Crystal; System; Theory; Remark; Quadrupole coupling C_Q of ²H [MHz]; Field-gradient asymmetry η
amorphous In-Ga-Zn oxide (In:Ga:Zn = 1:1:4); "H atom (of a hydroxyl; nearest O at 0.985 and 1.71 Å; its O has Zn at 1.98 Å (which has 4 O), In at 2.06 Å (5 O)) at interstitial H (charge +1; as a hydroxyl; nearest metals Zn at 2.3 Å, Ga at 2.5 Å, Zn at 2.5 Å, In at 2.6 Å and Zn at 2.9 Å)"; LAK on r2SCAN geometries; "such values missed their lab check, which had only other elements; a learned potential made the glass; includes a lasting rearrangement of the glass"; 0.223; 0.07
amorphous InGaZnO4; "H atom (of a hydroxyl; nearest O at 1.005 and 1.70 Å; its O has Ga at 1.89 Å (which has 4 O), Ga at 1.89 Å (4 O)) at interstitial H (charge +1; as a hydroxyl; nearest metals Ga at 2.4 Å, Zn at 2.6 Å, Ga at 2.6 Å, Ga at 3.1 Å and Zn at 3.1 Å)"; r2SCAN; "such values missed their lab check, which had only other elements; a learned potential made the glass"; 0.184; 0.11
amorphous InGaZnO_x (In/Ga/Zn molar ratio 1/3/6); "H atom (neighbours Ga at 1.66 Å (which has 3 O), Zn at 1.78 Å (3 O), Zn at 2.20 Å (3 O); nearest O at 2.70 and 2.72 Å) at an O vacancy holding two H (charge 0; as two H on metals; the missing O was bonded to 1 In, 1 Ga and 2 Zn; nearest metals Ga at 1.8 Å, Zn at 1.8 Å, Zn at 2.5 Å, In at 2.9 Å and Zn at 3.5 Å)"; r2SCAN; "such values missed their lab check, which had only other elements; a learned potential made the glass; includes a lasting rearrangement of the glass"; 0.069; 0.32
amorphous Ga-Zn-O with Ga:Zn = 5:1; "H atom (neighbours Ga at 1.57 Å (which has 3 O), Ga at 2.10 Å (4 O); nearest O at 2.46 and 2.71 Å) at interstitial H (charge -1; as H on metal; nearest metals Ga at 1.6 Å, Ga at 2.1 Å, Ga at 3.0 Å, Ga at 3.1 Å and Zn at 3.3 Å)"; LAK on r2SCAN geometries; "such values missed their lab check, which had only other elements; a learned potential made the glass; usually not the lowest form at this charge; includes a lasting rearrangement of the glass"; 0.076; 0.25
amorphous In-Zn-O with In:Zn = 1:3; "H atom (neighbours Zn at 1.68 Å (which has 3 O), Zn at 1.72 Å (3 O); nearest O at 2.74 and 2.90 Å) at an O vacancy holding one H (charge +1; as H on metal; the missing O was bonded to 1 In and 3 Zn; nearest metals Zn at 2.0 Å, Zn at 2.0 Å, In at 2.4 Å, Zn at 2.4 Å and Zn at 3.2 Å)"; r2SCAN; "such values missed their lab check, which had only other elements; a learned potential made the glass"; 0.049; 0.60
amorphous In-Zn-O with In:Zn = 5:1; "H atom (neighbours In at 1.89 Å (which has 5 O), In at 1.98 Å (5 O), In at 2.00 Å (5 O); nearest O at 2.39 and 2.39 Å) at an O vacancy holding one H (charge +1; as H on metal; the missing O was bonded to 4 In; nearest metals In at 2.2 Å, In at 2.3 Å, In at 2.5 Å, In at 2.7 Å and Zn at 2.9 Å)"; LAK on r2SCAN geometries; "such values missed their lab check, which had only other elements; a learned potential made the glass"; -0.045; 0.41
amorphous In-Ga-Zn oxide (In:Ga:Zn = 1:1:2); "H atom (neighbours In at 1.76 Å (which has 5 O), Zn at 1.90 Å (3 O); nearest O at 2.60 and 2.82 Å; H at 2.15 Å) at an O vacancy holding two H (charge 0; as two H on metals; the missing O was bonded to 2 In and 2 Zn; nearest metals Zn at 1.8 Å, In at 2.2 Å, In at 2.4 Å, Zn at 3.0 Å and Ga at 3.4 Å)"; HSE06 on r2SCAN geometries; "such values missed their lab check, which had only other elements; a learned potential made the glass"; 0.071; 0.09
amorphous In-Ga-Zn oxide (In:Ga:Zn = 5:1:6); "H atom (of a hydroxyl; nearest O at 1.018 and 1.52 Å; its O has Zn at 2.03 Å (which has 4 O), In at 2.16 Å (5 O)) at interstitial H (charge -1; as a hydroxyl; nearest metals Zn at 2.3 Å, In at 2.6 Å, In at 2.8 Å, Zn at 2.9 Å and In at 2.9 Å)"; LAK on r2SCAN geometries; "such values missed their lab check, which had only other elements; a learned potential made the glass; it may ionize in a larger cell; metals trap two of the electrons, and in HSE06 such forms are almost never as stable as charge +1"; 0.149; 0.02
amorphous In-Zn oxide (In:Zn = 1:1); "H atom (of a hydroxyl; nearest O at 0.993 and 1.68 Å; its O has In at 2.15 Å (which has 6 O), In at 2.18 Å (6 O), In at 2.54 Å (6 O)) at interstitial H (charge +1; as a hydroxyl; nearest metals In at 2.6 Å, Zn at 2.6 Å, In at 2.7 Å, In at 2.9 Å and In at 3.0 Å)"; r2SCAN; "such values missed their lab check, which had only other elements; a learned potential made the glass; includes a lasting rearrangement of the glass"; 0.208; 0.05
amorphous InGaZnO_x (In/Ga/Zn molar ratio 2/1/3); "H atom (neighbours Ga at 1.61 Å (which has 3 O), In at 2.04 Å (5 O); nearest O at 2.56 and 2.68 Å; H at 2.19 Å) at an O vacancy holding two H (charge 0; as two H on metals; the missing O was bonded to 1 In, 1 Ga and 2 Zn; nearest metals Ga at 1.9 Å, Zn at 2.1 Å, Zn at 2.1 Å, In at 2.4 Å and Zn at 3.3 Å)"; r2SCAN; "such values missed their lab check, which had only other elements; a learned potential made the glass"; 0.089; 0.03
amorphous In-Ga-Zn oxide (In:Ga:Zn = 2:1:1); "H atom (of a hydroxyl; nearest O at 0.980 and 1.88 Å; its O has Ga at 2.06 Å (which has 5 O), In at 2.12 Å (5 O), Zn at 2.21 Å (4 O)) at interstitial H (charge -1; as a hydroxyl; nearest metals In at 2.5 Å, Zn at 2.6 Å, Ga at 2.6 Å, In at 2.6 Å and In at 3.0 Å)"; LAK on r2SCAN geometries; "such values missed their lab check, which had only other elements; a learned potential made the glass; it may ionize in a larger cell; metals trap two of the electrons, and in HSE06 such forms are almost never as stable as charge +1; includes a lasting rearrangement of the glass"; 0.249; 0.01
amorphous form of Ga2O3; "H atom (neighbours Ga at 1.54 Å (which has 3 O); nearest O at 2.81 and 2.85 Å) at an O vacancy holding one H (charge +1; as H on metal; the missing O was bonded to 3 Ga; nearest metals Ga at 1.7 Å, Ga at 2.5 Å, Ga at 2.6 Å, Ga at 3.6 Å and Ga at 3.6 Å)"; LAK on r2SCAN geometries; "such values missed their lab check, which had only other elements; a learned potential made the glass; includes a lasting rearrangement of the glass"; 0.083; 0.03
amorphous InGaZnO_x (In/Ga/Zn molar ratio 5/1/3); "H atom (neighbours Ga at 1.66 Å (which has 4 O), In at 2.39 Å (3 O), In at 2.44 Å (5 O); nearest O at 2.61 and 2.71 Å) at an O vacancy holding two H (charge 0; as two H on metals; the missing O was bonded to 3 In and 1 Ga; nearest metals Ga at 1.9 Å, In at 2.3 Å, In at 2.3 Å, In at 2.4 Å and In at 3.5 Å)"; HSE06 on r2SCAN geometries; "such values missed their lab check, which had only other elements; a learned potential made the glass"; 0.059; 0.10
amorphous In-Zn-O with In:Zn = 2:1; "H atom (neighbours In at 1.83 Å (which has 5 O), In at 2.14 Å (4 O); nearest O at 2.46 and 2.69 Å) at an O vacancy holding two H (charge +2; as one H on metal and a hydroxyl; the missing O was bonded to 4 In; nearest metals In at 2.1 Å, In at 2.2 Å, In at 2.7 Å, In at 3.1 Å and In at 3.5 Å)"; r2SCAN; "such values missed their lab check, which had only other elements; a learned potential made the glass"; 0.053; 0.16
amorphous InGaZnO_x (In/Ga/Zn molar ratio 4/1/1); "H atom (neighbours Ga at 1.69 Å (which has 4 O), Ga at 1.93 Å (4 O), In at 2.42 Å (5 O); nearest O at 2.60 and 2.64 Å) at an O vacancy holding one H (charge +1; as H on metal; the missing O was bonded to 2 In and 2 Ga; nearest metals Ga at 1.8 Å, Ga at 2.0 Å, In at 2.3 Å, In at 2.4 Å and Ga at 3.4 Å)"; HSE06 on r2SCAN geometries; "such values missed their lab check, which had only other elements; a learned potential made the glass"; 0.057; 0.21
amorphous In-Zn oxide (In:Zn = 1:5); "H atom (of a hydroxyl; nearest O at 0.977 and 2.88 Å; its O has Zn at 2.01 Å (which has 4 O), Zn at 2.03 Å (4 O), Zn at 2.10 Å (4 O)) at interstitial H (charge -1; as a hydroxyl; nearest metals In at 2.3 Å, Zn at 2.4 Å, Zn at 2.5 Å, Zn at 2.5 Å and Zn at 2.6 Å)"; r2SCAN; "such values missed their lab check, which had only other elements; a learned potential made the glass; metals trap two of the electrons, and in HSE06 such forms are almost never as stable as charge +1"; 0.262; 0.04
amorphous In-Ga oxide (In:Ga = 1:1); "H atom (neighbours Ga at 1.54 Å (which has 3 O); nearest O at 2.35 and 2.64 Å; H at 2.21 Å) at an O vacancy holding two H (charge 0; as two H on metals; the missing O was bonded to 1 In and 2 Ga; nearest metals Ga at 1.9 Å, Ga at 2.0 Å, In at 2.2 Å, In at 3.5 Å and Ga at 3.7 Å)"; LAK on r2SCAN geometries; "such values missed their lab check, which had only other elements; a learned potential made the glass"; 0.090; 0.14
amorphous In-Ga oxide (In:Ga = 1:2); "H atom (of a hydroxyl; nearest O at 0.969 and 2.43 Å; its O has Ga at 2.08 Å (which has 6 O), Ga at 2.09 Å (6 O), In at 2.26 Å (4 O)) at interstitial H (charge -1; as a hydroxyl; nearest metals Ga at 2.3 Å, Ga at 2.5 Å, In at 2.7 Å, Ga at 2.9 Å and In at 3.1 Å)"; LAK on r2SCAN geometries; "such values missed their lab check, which had only other elements; a learned potential made the glass; metals trap two of the electrons, and in HSE06 such forms are almost never as stable as charge +1"; 0.293; 0.01
amorphous In2O3; "H atom (of a hydroxyl; nearest O at 0.972 and 2.46 Å; its O has In at 2.18 Å (which has 5 O), In at 2.20 Å (6 O), In at 2.25 Å (5 O)) at interstitial H (charge +1; as a hydroxyl; nearest metals In at 2.6 Å, In at 2.6 Å, In at 2.7 Å, In at 3.1 Å and In at 3.3 Å)"; LAK on r2SCAN geometries; "such values missed their lab check, which had only other elements; a learned potential made the glass"; 0.283; 0.05
amorphous InGaZnO_x (In/Ga/Zn molar ratio 2/2/1); "H atom (of a hydroxyl; nearest O at 0.986 and 1.88 Å; its O has Zn at 2.05 Å (which has 4 O), In at 2.21 Å (5 O), Zn at 2.21 Å (5 O)) at interstitial H (charge -1; as a hydroxyl; nearest metals Zn at 2.5 Å, In at 2.7 Å, In at 2.8 Å, Ga at 2.9 Å and Zn at 2.9 Å)"; r2SCAN; "such values missed their lab check, which had only other elements; a learned potential made the glass; it may ionize in a larger cell; metals trap two of the electrons, and in HSE06 such forms are almost never as stable as charge +1; includes a lasting rearrangement of the glass"; 0.235; 0.05
amorphous InGaZnO_x (In/Ga/Zn molar ratio 4/2/3); "H atom (of a hydroxyl; nearest O at 0.983 and 1.86 Å; its O has In at 2.11 Å (which has 6 O), In at 2.24 Å (6 O)) at interstitial H (charge -1; as a hydroxyl; nearest metals In at 2.4 Å, In at 2.5 Å, Ga at 2.9 Å, Ga at 2.9 Å and In at 3.1 Å)"; r2SCAN; "such values missed their lab check, which had only other elements; a learned potential made the glass; it may ionize in a larger cell; metals trap two of the electrons, and in HSE06 such forms are almost never as stable as charge +1; includes a lasting rearrangement of the glass"; 0.240; 0.12
amorphous In-Ga oxide (In:Ga = 1:5); "H atom (neighbours Ga at 1.68 Å (which has 4 O), In at 2.01 Å (5 O); nearest O at 2.50 and 2.54 Å) at an O vacancy holding two H (charge 0; as two H on metals; the missing O was bonded to 1 In and 3 Ga; nearest metals Ga at 2.1 Å, Ga at 2.1 Å, In at 2.3 Å, Ga at 2.8 Å and In at 3.5 Å)"; r2SCAN; "such values missed their lab check, which had only other elements; a learned potential made the glass"; 0.079; 0.02
amorphous InGaZnO_x (In/Ga/Zn molar ratio 1/3/2); "H atom (neighbours Zn at 1.69 Å (which has 3 O), In at 2.03 Å (5 O); nearest O at 2.42 and 2.56 Å) at an O vacancy holding two H (charge 0; as two H on metals; the missing O was bonded to 1 In, 1 Ga and 2 Zn; nearest metals Zn at 1.7 Å, Ga at 1.9 Å, Zn at 2.3 Å, In at 2.4 Å and Zn at 3.5 Å)"; LAK on r2SCAN geometries; "such values missed their lab check, which had only other elements; a learned potential made the glass"; 0.058; 0.03
amorphous In-Ga-O with In:Ga = 3:1; "H atom (of a hydroxyl; nearest O at 0.982 and 1.81 Å; its O has In at 2.10 Å (which has 5 O), In at 2.24 Å (6 O)) at interstitial H (charge -1; as a hydroxyl; nearest metals In at 2.5 Å, In at 2.5 Å, In at 2.8 Å, In at 3.0 Å and In at 3.1 Å)"; r2SCAN; "such values missed their lab check, which had only other elements; a learned potential made the glass; it may ionize in a larger cell; metals trap two of the electrons, and in HSE06 such forms are almost never as stable as charge +1; includes a lasting rearrangement of the glass"; 0.238; 0.11